First-principles data

With DFT (r2SCAN), we obtain for the Ru2Pt2NiAl5(110) surface [P4/mmm, #123] (film thickness 6.4 Å) a specific surface energy of 1.76 J/m².